1T-titanium(IV) selenide by PBE+D3(BJ) (remark: doubtful) => density of states within about 0.4 eV of the Fermi level 0.326 states/eV per atom